Simulation summary

When a Ca interstitial (Ca_{i}) in Si (charge 0, spin 1, about C3v symmetry, nucleus: Si with 4 Si at 2.35 to 2.36 Å, 5.99 Å from the atom with the most spin, mean of 3 alike) is calculated with PBEsol on HSE06 geometries (remark: probably depends on the cell's size; rough, as it's sensitive to the k-mesh; the isotropic part lacks core polarization), the ²⁹Si isotropic hf coupling (A_xx + A_yy + A_zz)/3 is -12.8 MHz and the ²⁹Si dipolar hyperfine coupling T (A∥ = a_iso + 2T) is -0.08 MHz.
We ran r²SCAN on HSE06 geometries on C-site N complexed with Si-site Mg (NC–MgSi) in 4H-SiC (4H polytype, charge +1, spin 1, on the hexagonal site of C and the quasi-cubic site of Si, about Cs symmetry, nucleus: Si with 4 C at 1.85 to 1.88 Å, 1.85 Å from the atom with the most spin, mean of 2 alike, the higher in isotropic coupling's size of 2 such) (remark: the isotropic part lacks core polarization) and found that its ²⁹Si isotropic hf coupling (A_xx + A_yy + A_zz)/3 is 12.6 MHz and its ²⁹Si dipolar hyperfine coupling T (A∥ = a_iso + 2T) is 0.31 MHz.